First-principles data

| crystal | space group | system | theory | remark | isotropic component of the ¹⁷⁷Hf hyperfine tensor [MHz] | b(¹⁷⁷Hf) in A∥ = a + 2b [MHz] |
|---|---|---|---|---|---|---|
| monoclinic HfO2 | P21/c | B on Hf's site, charge +1, spin 1, about C1 symmetry, nucleus: Hf with 7 O at 2.03 to 2.25 Å, 6.3 Å from the atom with the most spin | HSE06 | a lower, rearranged state exists; the isotropic part lacks core polarization | 15.6 | 2.46 |